Computed values

Within transition-state theory on optB88-vdW//r2SCAN+rVV10, the reaction C6H9* + H* → BuCCH at a full inhibitor layer of 1-hexyne (bound by BuCCH + OH* → C6H9* + H2O; 5.0 per nm²) on amorphous HfO2 with 6.7 OH per 100 Å² of surface (surface cell area 1.19 nm²) (remark: r2SCAN+rVV10 missed its lab check on layers' densities and losses; one patch of a glass that a learned potential made; the reference surface relaxed to a lower form) is found to have an Arrhenius activation energy for the forward reaction (250 °C) of 0.51 eV, a base-10 logarithm of the forward rate constant in s⁻¹ at 250 °C of 8.7, a log k_b (base 10, backward reaction, s⁻¹) at 250 °C of 5.7 and a common logarithm of k_des in s⁻¹ for the volatile product at 250 °C of 11.1.

Within transition-state theory on HSE06-D3(BJ)//r2SCAN+rVV10, the reaction C4H7O2* + H* → C3H8 + CO2* at a full inhibitor layer of butanoic acid (bound by nPrCOOH + NH2* → C4H7O2* + NH3; 4.3 per nm²) on amorphous Si3N4 with 4.3 NH2 and 4.3 NH per 100 Å² of surface (surface cell area 1.16 nm²) (remark: r2SCAN+rVV10 missed its lab check on layers' densities and losses; its edge-sharing tetrahedra may be unusually reactive; one patch of a glass that a learned potential made; the slab has a lower form) is found to have an Arrhenius activation energy for the forward reaction (250 °C) of 3.65 eV, a base-10 logarithm of the forward rate constant in s⁻¹ at 250 °C of -21.8 and a log k_b (base 10, backward reaction, s⁻¹) at 250 °C of -21.5.

The reaction C4H10N* → C4H9* + HN* at a full inhibitor layer of butylamine (bound by BuNH2 → C4H10N* + ½ H2; 5.9 per nm²) on bare (110) face of molybdenum (surface cell area 1.54 nm²) was studied in transition-state theory on r2SCAN+rVV10 (remark: this method missed its lab check on layers' densities and losses; with estimated vibrations), where its Arrhenius activation energy for the forward reaction (250 °C) equals 1.30 eV, its log₁₀(A_f/s⁻¹) at 250 °C equals 13.8, its base-10 logarithm of the forward rate constant in s⁻¹ at 250 °C equals 1.2 and its log10 of the forward rate per site in s⁻¹ at 250 °C, ignoring the reverse reaction equals 1.2.

Within transition-state theory on r2SCAN+rVV10, the reaction C5H10F3OSi* + H* → C5H11F3OSi at a full inhibitor layer of (dimethylamino)dimethyl(3,3,3-trifluoropropyl)silane (bound by SiMe2(C2H4CF3)(NMe2) + H* → SiC5H10F3* + C2H7N; 1.8 per nm²) on amorphous Al2O3 with 7.2 OH per 100 Å² of surface (surface cell area 1.11 nm²) (remark: this method missed its lab check on layers' densities and losses; one patch of a glass that a learned potential made; the slab has a lower form) is found to have an Arrhenius activation energy for the forward reaction (250 °C) of 1.23 eV, a log₁₀(A_f/s⁻¹) at 250 °C of 12.5, a base-10 logarithm of the forward rate constant in s⁻¹ at 250 °C of 0.6, an activation energy from the local Arrhenius slope for gaseous product desorption at 250 °C of 1.20 eV, a log10 of the pre-exponential of the product desorption step in s⁻¹ at 250 °C of 19.6 and a common logarithm of k_des in s⁻¹ for the volatile product at 250 °C of 8.0.

The reaction C3H9OSi* + H* → C3H10OSi at a full inhibitor layer of (dimethylamino)trimethylsilane (bound by SiMe3(NMe2) + H* → SiC3H9* + C2H7N; 2.8 per nm²) on amorphous SiO2 with 4.1 OH per nm² (1.45 nm² cell) was studied in transition-state theory on rev-vdW-DF2//r2SCAN+rVV10 (remark: r2SCAN+rVV10 missed its lab check on layers' densities and losses; a lower path may exist; an unconfirmed saddle; one patch of a glass that a learned potential made; the slab has a lower form; with estimated vibrations), where its Arrhenius activation energy for the forward reaction (250 °C) equals 1.44 eV, its base-10 logarithm of the forward rate constant in s⁻¹ at 250 °C equals -0.4 and its log k_b (base 10, backward reaction, s⁻¹) at 250 °C equals 10.9.

Within transition-state theory on r2SCAN+rVV10, the reaction C2H5O* → C2H5* + O* at a full inhibitor layer of ethanol (bound by EtOH → C2H5O* + ½ H2; 6.7 per nm²) on bare W(110) (1.48 nm² cell) (remark: this method missed its lab check on layers' densities and losses; a lower path may exist) is found to have an Arrhenius activation energy for the forward reaction (250 °C) of 0.73 eV, a log₁₀(A_f/s⁻¹) at 250 °C of 13.4 and a base-10 logarithm of the forward rate constant in s⁻¹ at 250 °C of 6.3.

Within transition-state theory on r2SCAN+rVV10, the reaction C4H9S* + H* → BuSH at a full inhibitor layer of butanethiol (bound by BuSH + OH* → C4H9S* + H2O; 3.0 per nm²) on hydroxylated ZrO2(-111) in the monoclinic phase, with 4.5 bridging OH/nm² (surface cell area 1.33 nm²) (remark: this method missed its lab check on layers' densities and losses) is found to have an Arrhenius activation energy for the forward reaction (250 °C) of 0.82 eV, a log₁₀(A_f/s⁻¹) at 250 °C of 13.2, a base-10 logarithm of the forward rate constant in s⁻¹ at 250 °C of 5.3, a log k_b (base 10, backward reaction, s⁻¹) at 250 °C of 12.7, an activation energy from the local Arrhenius slope for gaseous product desorption at 250 °C of 0.99 eV and a log10 of the pre-exponential of the product desorption step in s⁻¹ at 250 °C of 17.8.

The reaction C3H9OSi* + H* → C3H10OSi at a full inhibitor layer of (dimethylamino)trimethylsilane (bound by SiMe3(NMe2) + H* → SiC3H9* + C2H7N; 3.9 per nm²) on amorphous Ta2O5 with 4.7 OH per nm² (1.27 nm² cell) was studied in transition-state theory on optB88-vdW//r2SCAN+rVV10 (remark: r2SCAN+rVV10 missed its lab check on layers' densities and losses; one patch of a glass that a learned potential made; the slab has a lower form), where its Arrhenius activation energy for the forward reaction (250 °C) equals 1.03 eV, its base-10 logarithm of the forward rate constant in s⁻¹ at 250 °C equals 2.8, its log k_b (base 10, backward reaction, s⁻¹) at 250 °C equals 7.3, its activation energy from the local Arrhenius slope for gaseous product desorption at 250 °C equals 1.01 eV and its common logarithm of k_des in s⁻¹ for the volatile product at 250 °C equals 9.7.

The reaction C2H5* → C2H4 + H* at a full inhibitor layer of iodoethane (bound by EtI → C2H5* + I*; 2.7 per nm²) on bare Cu(111) (1.48 nm² cell) was studied in transition-state theory on r2SCAN+rVV10 (remark: this method missed its lab check on layers' densities and losses), where its Arrhenius activation energy for the forward reaction (250 °C) equals 0.65 eV, its log₁₀(A_f/s⁻¹) at 250 °C equals 12.8, its base-10 logarithm of the forward rate constant in s⁻¹ at 250 °C equals 6.5, its log k_b (base 10, backward reaction, s⁻¹) at 250 °C equals 10.4, its activation energy from the local Arrhenius slope for gaseous product desorption at 250 °C equals 0.36 eV and its log10 of the pre-exponential of the product desorption step in s⁻¹ at 250 °C equals 16.0.

Within transition-state theory on optB88-vdW//r2SCAN+rVV10, the reaction C4H9S* → C4H8 + SH* at a full inhibitor layer of butanethiol (bound by BuSH → C4H9S* + ½ H2; 5.7 per nm²) on bare (0001) face of ruthenium (surface cell area 1.57 nm²) (remark: r2SCAN+rVV10 missed its lab check on layers' densities and losses; a lower path may exist; with estimated vibrations) is found to have an Arrhenius activation energy for the forward reaction (250 °C) of 1.52 eV and a base-10 logarithm of the forward rate constant in s⁻¹ at 250 °C of -1.6.

Within transition-state theory on HSE06-D3(BJ)//r2SCAN+rVV10, the reaction C5H13O2Si* + H* → C3H8 + C2H6O2Si* at a full inhibitor layer of trimethoxy(propyl)silane (bound by Si(nPr)(OMe)3 + H* → SiC5H13O2* + CH4O; 2.0 per nm²) on amorphous TiO2 with 4.1 OH per nm² (1.46 nm² cell) (remark: r2SCAN+rVV10 missed its lab check on layers' densities and losses; a higher saddle may lie on the way; one patch of a glass that a learned potential made; other bonds change too) is found to have an Arrhenius activation energy for the forward reaction (250 °C) of 1.95 eV, a base-10 logarithm of the forward rate constant in s⁻¹ at 250 °C of -5.4 and a log k_b (base 10, backward reaction, s⁻¹) at 250 °C of -6.9.

The reaction C4H9S* → C4H8 + SH* at a full inhibitor layer of butanethiol (bound by BuSH + OH* → C4H9S* + H2O; 5.6 per nm²) on Cu2O(100) with 5.6 bridging OH per nm² (a model of copper's native oxide) (1.43 nm² cell) was studied in transition-state theory on rev-vdW-DF2//r2SCAN+rVV10 (remark: r2SCAN+rVV10 missed its lab check on layers' densities and losses), where its Arrhenius activation energy for the forward reaction (250 °C) equals 2.32 eV, its base-10 logarithm of the forward rate constant in s⁻¹ at 250 °C equals -9.3, its log k_b (base 10, backward reaction, s⁻¹) at 250 °C equals -4.3, its activation energy from the local Arrhenius slope for gaseous product desorption at 250 °C equals 0.33 eV and its common logarithm of k_des in s⁻¹ for the volatile product at 250 °C equals 12.6.